compound & symmetry & case & theory & remark & highest Γ-point phonon frequency [1/cm] & lab value \\
\hline
Ca$_{2}$AuCu & P4/mmm, no. 123 & - & HISS+SOC & without LO-TO splitting & 193 & - \\
ordered Mg$_{0.5}$Cd$_{0.5}$O & R3m, no. 160 & under 4 GPa & LDA & without LO-TO splitting & 604 & - \\
Pt$_{2}$B & P6$_{3}$/mmc, no. 194 & - & PBEsol & without LO-TO splitting & 548 & - \\
Rb$_{2}$PBr$_{5}$ & I4mm, no. 107 & - & PBEsol & without LO-TO splitting & 376 & - \\
Sn6S2Se3Te & C2/m & - & PET-OMat-S (machine-learned potential) & without LO-TO splitting & 182 & - \\
ZrO$_{2}$ & Pbca, no. 61 & - & PBEsol & without LO-TO splitting & 780 & ZrO2 (monoclinic, P21/c): highest zone-centre phonon = 757 cm⁻¹ (highest Raman-active mode, Raman spectroscopy) \\
HfZrMoRh & P4mm, no. 99 & under 3 GPa & r²SCAN & without LO-TO splitting & 221 & - \\
NbRuRhAl & P4mm, no. 99 & - & PBEsol & without LO-TO splitting & 348 & - \\